Calculated properties

| Formula | Symmetry | Theory | Volume [Å³/atom] |
|---|---|---|---|
| Ca2SnS4 | I-42m | r2SCAN+rVV10 | 25.1 |
| SrN | C2/m | r2SCAN meta-GGA | 21.4 |